Simulation summary

compound  space group  functional  formation energy [eV/atom]
CaMg5Cu2  No. 71  GGA-PBEsol  -0.05